According to LAK on r²SCAN geometries, an O atom (bonded to 2 In and 1 Ga at 1.89 to 2.10 Å) in amorphous InGaZnO4 (defect-free, quenched sample 3) (remark: such values missed their lab check; a learned potential made the glass) has a ¹⁷O quadrupolar coupling constant C_Q of 5.32 MHz.